Simulation summary

| compound | space group | case | method | remark | result |
|---|---|---|---|---|---|
| ordered Sn<sub>0.5</sub>Si<sub>0.5</sub>O<sub>2</sub> | I4<sub>1</sub>/amd, no. 141 | - | HSE06@PBE | - | theoretical bandgap energy 3.74 eV |
| NaLiNb<sub>2</sub>O<sub>6</sub> | R3, no. 146 | neutral Li self-interstitial, 40-atom cell, from the pure elements | BLYP | doubtful: it includes the strain energy of another functional's geometry | E<sub>form</sub> -0.66 eV |
| Ti3WCN | C2, monoclinic | - | PBE | - | cell volume per atom 12.9 Å3/atom |
| Pb2PF | R-3m | (11-20) surface, 8.3 Å film | PET-MAD-S 1.6 (machine-learned potential) | - | surface energy 0.34 J/m2 |
| TaWMo<sub>2</sub>P<sub>4</sub> | Cm, no. 8 | - | PBE | - | lattice parameter a 8.600 Å; unit-cell parameter b 3.256 Å; c-axis length 8.597 Å |
| Mg<sub>5</sub>ZnO<sub>6</sub> | P2/m, no. 10 | N substitutional on O (site 3 of 4), 8.33% N | HSE06 | - | theoretical widest band gap in the vicinity of the Fermi level 3.346 eV; theoretical energy of the lowest unoccupied state relative to the highest occupied state 0.000 eV; net spin magnetization integrated over the cell 1 Bohr magnetons; maximum site-projected spin moment 0.492 Bohr magnetons |
| GaTeCl | Pnnm | sheet, 2 layers | r²SCAN+D3(BJ)-ATM | - | ionization energy 6.82 eV |
| molybdenum | - | film, in (110) orientation,, about 9 Å thick, with W for the outermost Mo | PBE | - | mean density of states in a window of roughly ±0.2 eV centred on E<sub>F</sub> 0.778 states/eV per atom |